Computed values

GGA-PBEsol gives RhPt2Sn (P4/mmm) ([110] axis strained uniaxially by -1.2%) a volume per atom of 15.5 Å³/atom.